First-principles data

At the rev-vdW-DF2 level, CH2CHO adsorbed on Ru(0001) shows a shortest bond from adsorbate C to surface Ru of 2.21 Å, a shortest bond from adsorbate O to surface Ru of 2.18 Å, a longest C-H bond length within the adsorbate of 1.13 Å, a C-C bond length within the adsorbate of 1.44 Å and a C-O bond length within the adsorbate of 1.36 Å.

According to B2GP-PLYP-D3(BJ)//ωB97X-D3(BJ), gaseous Mo(EtCp)2H2 (name: bis(ethylcyclopentadienyl)dihydridomolybdenum) (remark: not checked against measurements) has a vertical ionization energy of 6.19 eV and an adiabatic ionization energy of 6.01 eV.